Simulation summary

| compound | space group | method | electron effective mass [m_e] |
|---|---|---|---|
| Li3BiI6 | C2, monoclinic | r2SCAN+rVV10 | 0.95 |
| cubic antiperovskite Sr3AsN | - | r2SCAN+rVV10 | 0.36 |
| BaSn2Te3 | Pmc21, orthorhombic | r2SCAN+rVV10 | 0.27 |
| K2ScNpTe4 | P2/m | r2SCAN+rVV10 | 0.65 |
| arsenic(III) iodide | R-3, rhombohedral | r2SCAN+rVV10 | 1.20 |
| Mg3Nb2O8 | Cmce, orthorhombic | DFT-r2SCAN | 3.40 |
| Sr5Se7 | P-1, triclinic | r2SCAN+rVV10 | 1.60 |
| AcTiO3Cl | C2/m, monoclinic | DFT-r2SCAN | 12.00 |
| TiP3O9 | Cc | r2SCAN+U | 6.40 |
| C9H3Cl3N4O5 | P21 | r2SCAN+rVV10 | 5.10 |
| Sr2Zn2O2TeSe | P3m1 | DFT-r2SCAN | 0.24 |
| NaBaNdGe3O9 | P212121, orthorhombic | DFT-r2SCAN | 0.45 |
| Sc2GaF9 | P-3m1 | DFT-r2SCAN | 6.50 |
| Ca2ZnHfS5 | Cmc21 | DFT-r2SCAN | 0.53 |
| K2LuIO6 | Fm-3m | DFT-r2SCAN | 0.43 |
| C6H6CdINO3 | P-1, triclinic | r2SCAN+rVV10 | 7.00 |